Computed values

Task: estimate the scalar-relativistic r²SCAN result for an isolated neutral Ni–Nb atom pair (lowest electronic state found, the interaction energy over the bare nuclei's repulsion) (remark: not checked against measurements).
Answer: Coulomb screening function at an internuclear distance of 0.6 Å 0.0365, Coulomb screening function at an internuclear distance of 0.7 Å 0.0228, Coulomb screening function at an internuclear distance of 0.8 Å 0.0146, Coulomb screening function at an internuclear distance of 0.9 Å 0.00954, Coulomb screening function at an internuclear distance of 1 Å 0.00633 and Coulomb screening function at an internuclear distance of 1.1 Å 0.00416

Q: What does scalar-relativistic r²SCAN give for an isolated neutral Si–Ag atom pair (lowest electronic state found, the interaction energy over the bare nuclei's repulsion) (remark: not checked against measurements)?
A: The Coulomb screening function at an internuclear distance of 1.8 Å is 0.000117, the Coulomb screening function at an internuclear distance of 2 Å is -0.000265 and the Coulomb screening function at an internuclear distance of 2.2 Å is -0.000443.

Q: What does scalar-relativistic r²SCAN give for an isolated neutral Ca–Sr atom pair (lowest electronic state found, the interaction energy over the bare nuclei's repulsion) (remark: not checked against measurements)?
A: The Coulomb screening function at an internuclear distance of 0.25 Å is 0.188, the Coulomb screening function at an internuclear distance of 0.3 Å is 0.148, the Coulomb screening function at an internuclear distance of 0.35 Å is 0.120, the Coulomb screening function at an internuclear distance of 0.4 Å is 0.0963, the Coulomb screening function at an internuclear distance of 0.45 Å is 0.0767 and the Coulomb screening function at an internuclear distance of 0.5 Å is 0.0623.

Q: What does scalar-relativistic r²SCAN give for an isolated neutral He–Hg atom pair (lowest electronic state found, the interaction energy over the bare nuclei's repulsion) (remark: not checked against measurements)?
A: The Coulomb screening function at an internuclear distance of 0.1 Å is 0.423, the Coulomb screening function at an internuclear distance of 0.125 Å is 0.360, the Coulomb screening function at an internuclear distance of 0.15 Å is 0.307, the Coulomb screening function at an internuclear distance of 0.2 Å is 0.227, the Coulomb screening function at an internuclear distance of 0.25 Å is 0.175 and the Coulomb screening function at an internuclear distance of 0.3 Å is 0.139.

Q: What does scalar-relativistic r²SCAN give for an isolated neutral Ti–Nb atom pair (lowest electronic state found, the interaction energy over the bare nuclei's repulsion) (remark: not checked against measurements; r2SCAN's free Ti atom has a configuration that isn't the lowest in CCSD(T))?
A: The Coulomb screening function at an internuclear distance of 1.5 Å is 0.000569, the Coulomb screening function at an internuclear distance of 1.6 Å is 0.000132, the Coulomb screening function at an internuclear distance of 1.8 Å is -0.000286 and the Coulomb screening function at an internuclear distance of 2 Å is -0.000379.

Q: What does scalar-relativistic r²SCAN give for an isolated neutral In–Xe atom pair (lowest electronic state found, the interaction energy over the bare nuclei's repulsion) (remark: not checked against measurements)?
A: The Coulomb screening function at an internuclear distance of 0.8 Å is 0.0159, the Coulomb screening function at an internuclear distance of 0.9 Å is 0.0114, the Coulomb screening function at an internuclear distance of 1 Å is 0.00811, the Coulomb screening function at an internuclear distance of 1.1 Å is 0.00578, the Coulomb screening function at an internuclear distance of 1.2 Å is 0.00419 and the Coulomb screening function at an internuclear distance of 1.3 Å is 0.00308.

Q: What does scalar-relativistic r²SCAN give for an isolated neutral H–Ti atom pair (lowest electronic state found, the interaction energy over the bare nuclei's repulsion) (remark: not checked against measurements; r2SCAN's free Ti atom has a configuration that isn't the lowest in CCSD(T))?
A: The Coulomb screening function at an internuclear distance of 1.4 Å is -0.00757.

Task: estimate the scalar-relativistic r²SCAN result for an isolated neutral He–Cu atom pair (lowest electronic state found, the interaction energy over the bare nuclei's repulsion) (remark: not checked against measurements).
Answer: Coulomb screening function at an internuclear distance of 0.25 Å 0.232, Coulomb screening function at an internuclear distance of 0.3 Å 0.179, Coulomb screening function at an internuclear distance of 0.35 Å 0.140, Coulomb screening function at an internuclear distance of 0.4 Å 0.111, Coulomb screening function at an internuclear distance of 0.45 Å 0.0896 and Coulomb screening function at an internuclear distance of 0.5 Å 0.0734